IrMo (space group P4/mmm, no. 123) / r2SCAN meta-GGA / bulk modulus K: 335 GPa
CsF5Hf (space group C2/m, no. 12) / r2SCAN meta-GGA / bulk modulus K: 25 GPa
F6NiZr (space group R-3, no. 148) / r2SCAN meta-GGA / bulk modulus K: 14 GPa
C2Y3 (space group P-3m1, no. 164) / r2SCAN meta-GGA / bulk modulus K: 57 GPa
GeMnPt (space group Pnma, no. 62) / r2SCAN meta-GGA / bulk modulus K: 138 GPa
CuNdS2 (space group P21/c, no. 14) / r2SCAN meta-GGA / bulk modulus K: 81 GPa
ErSi (space group Cmcm, no. 63) / DFT (PBE) / bulk modulus K: 95 GPa
CFNSi2 (space group Pca21, no. 29) / r2SCAN+rVV10 / bulk modulus K: 72 GPa
Co3Os2Si (space group P63/mmc, no. 194) / r2SCAN meta-GGA / bulk modulus K: 290 GPa
Gd2NiZn3 (space group Pmc21) / DFT (PBE) / bulk modulus K: 71 GPa
Ru7B3 (space group P63mc) / r2SCAN meta-GGA / bulk modulus K: 313 GPa
Ga4W (space group Im-3m, no. 229) / r2SCAN meta-GGA / bulk modulus K: 105 GPa